First-principles data

non-crystalline InGaZnO₄ formed by cooling at 270 kelvin per picosecond, Zn atom (neighbours O at 1.89, 2.06, 2.17 and 2.19 Å; nearest metal Zn at 2.96 Å; 4.45 Å from the defect) at an O vacancy (charge +1; the missing O was bonded to 3 In and 1 Ga; nearest metals In at 1.5 Å, In at 2.1 Å, In at 2.4 Å, Ga at 2.8 Å and In at 3.6 Å) | LAK on r²SCAN geometries (remark: not checked against measurements; a learned potential made the glass; the isotropic part lacks core polarization; this form is never the stable one in HSE06) | isotropic ⁶⁷Zn hyperfine coupling constant 17.2 MHz | principal ⁶⁷Zn hyperfine coupling constant of smallest magnitude 16.4 MHz | principal ⁶⁷Zn HFCC (middle in magnitude) 16.9 MHz | principal value of A(⁶⁷Zn) with the largest magnitude 18.2 MHz